{"compound": "SrCs₂ClI₃", "space_group": "Immm", "method": "DFT-r2SCAN", "ρ_calc [g/cm³]": 3.590, "⟨d_NN⟩ [Å]": 3.292, "cell parameter a [Å]": 5.637, "cell length b [Å]": 6.365, "unit-cell edge length c [Å]": 19.84, "average distance from the Sr site to its 2 nearest neighbors [Å]": 2.818}